Simulation summary

r2SCAN+U gives monoclinic manganese(III) chloride (C2/c, No. 15) a net spin moment of 1.00 μB per atom.

r2SCAN+U predicts that rhombohedral CrRuCl6 (R-3, No. 148) (remark: the magnetic order is undecided) has a net spin moment of 0.25 μB per atom.

r2SCAN+rVV10 predicts that monoclinic SbCH3Cl2 (P21/m, No. 11) has a net spin moment of 0.00 μB per atom.

DFT (r2SCAN) predicts that tetragonal LiBaNbO4 (P4/nmm, No. 129) has a net spin moment of 0.00 μB per atom.

DFT (r2SCAN) predicts that orthorhombic CdIn2SeS3 (Imm2, No. 44) has a net spin moment of 0.00 μB per atom.

r2SCANh gives monoclinic CaLu2HfO6 (P21, No. 4) a net spin moment of 0.00 μB per atom.

DFT-PBE predicts that La2CuAu2 (P4/mbm) has a net spin moment of 0.00 μB per atom.

hybrid DFT (HSE06) gives Ba2CaWO6 (I4/m) a net spin moment of 0.00 μB per atom.

DFT-PBE predicts that Heusler TmPd2In (remark: 4f moments left out) has a net spin moment of 0.00 μB per atom.

DFT (r2SCAN) predicts that orthorhombic SrGa2Ge4 (Cmcm, No. 63) has a net spin moment of 0.00 μB per atom.

r2SCAN+U gives tetragonal GaV2O4 (I41md, No. 109) a net spin moment of 0.00 μB per atom.

r2SCAN+rVV10 predicts that monoclinic CsBSe3 (Cc, No. 9) has a net spin moment of 0.00 μB per atom.

DFT (r2SCAN) predicts that tetragonal LiBaBi (P4/nmm, No. 129) has a net spin moment of 0.00 μB per atom.

DFT (r2SCAN) predicts that orthorhombic Ca2NbO4 (Cmmm, No. 65) has a net spin moment of 0.00 μB per atom.

DFT (r2SCAN) predicts that triclinic Na7NbSiSe8 (P1, No. 1) has a net spin moment of 0.00 μB per atom.

r2SCAN+D4 gives triclinic (P4S4)(NH3)2 (P1, No. 1) a net spin moment of 0.00 μB per atom.